Computed values

the gas-phase reaction IrHF2 → IrF + HF was studied in ωB97M-V//PBE0-D3(BJ) (remark: not checked against measurements; the saddle lies below the separated products), where its single-step barrier height in enthalpy at 298 K equals 148.0 kJ mol⁻¹, its G_TS − G_reactants at 298 K and 1 bar, single step equals 147 kJ mol⁻¹, its G_TS − G_reactants at 500 K and 1 bar, single step equals 146 kJ mol⁻¹ and its G_TS − G_reactants at 700 K and 1 bar, single step equals 146 kJ mol⁻¹.
the gas-phase reaction Al(CH3CH(CH2)CH3)2(hfac) → AlH(CH3CH(CH2)CH3)(hfac) + CH3C(CH2)CH3 (hfac: hexafluoroacetylacetonate) was studied in r2SCAN+rVV10//PBE0-D3(BJ) (remark: the same calculation in ωB97M-V missed its lab check on main-group barriers), where its activation enthalpy of an individual reaction step at 298 K equals 167.3 kJ mol⁻¹.
Within PBE0-D3(BJ)//ωB97X-D3(BJ), the gas-phase ligand exchange BCl3 + Al(CH3)3 → BCl2CH3 + Al(CH3)2Cl (remark: not checked against measurements) is found to have an enthalpic barrier at 298 K from infinitely separated reactants along the singlet reaction path of -4.5 kJ mol⁻¹.
the gas-phase reaction In(OiPr)3 + NH3 → In(NH2)(OiPr)2 + iPrOH was studied in CCSD(T)//PBE0-D3(BJ) (remark: not checked against measurements; the saddle lies below the separated products; the reactants first form a complex; the barrier from the reactants' complex may be much higher), where its H_TS − ΣH(separated reactants) at 298 K, one step equals -34.6 kJ mol⁻¹.